- Rh(111) with 4.0 Br per nm² on its terrace, etch step *RhBr2 + *Br → RhBr3(g) (the Rh is an adatom, and takes Br from the terrace), 0.99 nm² cell: r²SCAN+rVV10 (remark: not checked against measurements; a higher saddle may lie on the way; r2SCAN+rVV10's magnetism here may be an artefact; the saddle may be that of another motion) activation energy E_a 0.25 eV, barrier for the reverse step, starting from the adsorbed products 0.26 eV
- H-covered Si0.5Ge0.5(100) surface (2×1, 1 H on each dimer atom), etch step (*Ge)2(*GeH)SiF + HF(g) + H2O(g) → (*Ge)(*GeH)SiF2 + *GeH + H2O(g) (HF breaking the Si-Ge back bond, with H2O as the proton's relay), reacting Si: initial d(Si-F) = 1.61 Å, d(Si-Ge) = 2.38, 2.39, 2.45 Å, 2.39 Å bond broken, 1.22 nm² supercell: rev-vdW-DF2//r²SCAN+rVV10 (remark: r2SCAN+rVV10 missed its lab check on barriers; a higher saddle may lie on the way; one random arrangement of the alloy; the saddle covers only a later part of the step) E(TS) − E(adsorbed reactants) 0.97 eV, E(TS) − E(separated reactants) 0.12 eV